First-principles data

| Formula | Symmetry | System | Method | Remark | Result |
|---|---|---|---|---|---|
| HfCuSn | P31m | Li substituting for Cu, 1 in 9 | r2SCAN meta-GGA | - | substitution energy E_sub -0.47 eV |
| HfTa5C6 | P-3m1 | Hf(Ta)[0] defect (site 2 of 3), supercell of 48 atoms | mBEEF | - | mean density of states in a window of roughly ±0.4 eV centred on EF 0.292 states/eV per atom |
| Cs3GeF7 | P4/mbm | V(Cs)[0] defect (10-fold site), supercell of 44 atoms | r2SCAN meta-GGA | - | total spin moment per cell 1 Bohr magnetons; maximum spin magnetic moment on a single atom 0.295 Bohr magnetons |
| V5Ge | Cmmm | (100) surface, 4.1 Å film | BLYP | - | workfunction 3.69 eV |
| Cr3GeC | Cmcm | - | HSE03 | - | mean density of states in a window of roughly ±0.4 eV centred on EF 0.399 states/eV per atom; near-EF spin polarization -1.89 %; maximum spin magnetic moment on a single atom 2.531 Bohr magnetons |
| Co2Al3 | I4/mmm | Mn substituting for Co, 1 in 10 | HSE06 hybrid DFT | - | substitution energy E_sub 1.23 eV |
| AgLiCdSiS4 | I-4 | - | MGGAC | - | median of the energy distribution of optical transitions 7.443 eV |
| Co2Se3(0001) | R-3c | d_slab = 7.7 Å | DFT (PBEsol) | - | mean density of states in a window of roughly ±0.4 eV centred on EF 0.632 states/eV per atom |
| SrH4O2I2 | C2/m | neutral O interstitial, 27-atom cell, from the pure elements | SCAN | doubtful: it includes the strain energy of another functional's geometry | E_f 0.32 eV |
| Nb2Au12ZnNi | I4/mmm | - | optB88-vdW | - | mean density of states in a window of roughly ±0.4 eV centred on EF 0.993 states/eV per atom |
| Sc2GeS | R-3m | Cl substituting for S, 1 in 7 | r2SCAN+rVV10 | doubtful: it includes the strain energy of another functional's geometry | substitution energy E_sub 0.83 eV |
| Au3Al2(10-11) | R-3m | d_slab = 10.5 Å | HISS | - | calculated Eg 0.00 eV |